Computed values

r2SCAN run on 4H-silicon carbide (P63mc), defect pair of a vanadium atom occupying a Si lattice site and an interstitial F atom, in its lowest form at each charge (remark: not checked against measurements) finished: lowest principal value of the force dipole tensor at defect charge q = -1, Fermi level at the top of the valence band (positive when it dilates the crystal) = 14.8 eV, middle eigenvalue of the elastic dipole tensor, charge state -1, EF at the valence band maximum (positive for lattice expansion) = 18.3 eV, largest elastic dipole eigenvalue at charge -1, Fermi energy at the valence-band maximum (positive if the lattice expands) = 19.8 eV
r2SCAN run on polar orthorhombic hafnia (Pca21), defect pair of a C atom occupying an O lattice site and a Sr atom occupying a Hf lattice site (C_{O}–Sr_{Hf}), in its lowest form at each charge (remark: not checked against measurements) finished: lowest eigenvalue of the elastic dipole tensor in charge state 0 (positive for lattice expansion) = 13.7 eV, middle principal value of the elastic dipole tensor Pij at q = 0 (positive = expands the crystal) = 19.0 eV, P1 in the 0 charge state (elastic dipole principal values ordered P1 ≥ P2 ≥ P3, positive for dilatation of the crystal) = 27.6 eV
HSE06 run on wurtzite AlN (P63mc), Ca on Al's site next to Zr on Al's site, in its lowest form at each charge (remark: not checked against measurements) finished: lowest principal value of the force dipole tensor at defect charge q = +1, Fermi level at the top of the valence band (positive when it dilates the crystal) = 24.4 eV, middle eigenvalue of the elastic dipole tensor, charge state +1, EF at the valence band maximum (positive for lattice expansion) = 26.1 eV, largest elastic dipole eigenvalue at charge +1, Fermi energy at the valence-band maximum (positive if the lattice expands) = 29.1 eV
r2SCAN run on wurtzite gallium(III) nitride (P63mc), defect pair of a F atom occupying a N lattice site and a Ge atom occupying a Ga lattice site (F_{N}–Ge_{Ga}), in its lowest form at each charge (remark: not checked against measurements) finished: lowest principal value of the force dipole tensor at defect charge q = +1, Fermi level at the top of the valence band (positive when it dilates the crystal) = 3.1 eV, middle eigenvalue of the elastic dipole tensor, charge state +1, EF at the valence band maximum (positive for lattice expansion) = 6.2 eV, largest elastic dipole eigenvalue at charge +1, Fermi energy at the valence-band maximum (positive if the lattice expands) = 13.1 eV
DD-r2SCAN run on low quartz (silicon dioxide), defect pair of a C atom occupying a Si lattice site and an interstitial Li atom (C_{Si}–Li_{i}), in its lowest form at each charge (remark: the supercell may bias an open shell's anisotropy; not checked against measurements) finished: lowest eigenvalue of the elastic dipole tensor in charge state 0 (positive for lattice expansion) = -6.1 eV, middle principal value of the elastic dipole tensor Pij at q = 0 (positive = expands the crystal) = -3.6 eV, P1 in the 0 charge state (elastic dipole principal values ordered P1 ≥ P2 ≥ P3, positive for dilatation of the crystal) = 9.6 eV
HSE06 run on m-zirconium dioxide, defect pair of a C atom occupying an O lattice site and a Sc atom occupying a Zr lattice site (C_{O}–Sc_{Zr}), in its lowest form at each charge (remark: the supercell may bias an open shell's anisotropy; not checked against measurements) finished: lowest principal value of the force dipole tensor at defect charge q = +1, Fermi level at the top of the valence band (positive when it dilates the crystal) = 0.2 eV, middle eigenvalue of the elastic dipole tensor, charge state +1, EF at the valence band maximum (positive for lattice expansion) = 1.3 eV, largest elastic dipole eigenvalue at charge +1, Fermi energy at the valence-band maximum (positive if the lattice expands) = 7.7 eV
HSE06 run on α-aluminum oxide, defect pair of a Zn atom occupying an Al lattice site and an interstitial H atom (Zn_{Al}–H_{i}), in its lowest form at each charge (remark: the supercell may bias an open shell's anisotropy; not checked against measurements) finished: lowest principal value of the force dipole tensor at defect charge q = +1, Fermi level at the top of the valence band (positive when it dilates the crystal) = 9.1 eV, middle eigenvalue of the elastic dipole tensor, charge state +1, EF at the valence band maximum (positive for lattice expansion) = 15.0 eV, largest elastic dipole eigenvalue at charge +1, Fermi energy at the valence-band maximum (positive if the lattice expands) = 18.0 eV
DD-r2SCAN run on diamond cubic silicon, defect pair of a substitutional As atom and a substitutional Te atom (As_{Si}–Te_{Si}), in its lowest form at each charge (remark: the pair may not be bound) finished: lowest principal value of the force dipole tensor at defect charge q = +2, Fermi level at the top of the valence band (positive when it dilates the crystal) = 8.1 eV, middle eigenvalue of the elastic dipole tensor, charge state +2, EF at the valence band maximum (positive for lattice expansion) = 8.1 eV, largest elastic dipole eigenvalue at charge +2, Fermi energy at the valence-band maximum (positive if the lattice expands) = 16.2 eV
DD-r2SCAN run on beta-Ga2O3 (C2/m), S on O's site next to Zn on Ga's site, in its lowest form at each charge (remark: not checked against measurements) finished: lowest principal value of the force dipole tensor at defect charge q = +1, Fermi level at the top of the valence band (positive when it dilates the crystal) = 6.9 eV, middle eigenvalue of the elastic dipole tensor, charge state +1, EF at the valence band maximum (positive for lattice expansion) = 18.9 eV, largest elastic dipole eigenvalue at charge +1, Fermi energy at the valence-band maximum (positive if the lattice expands) = 22.8 eV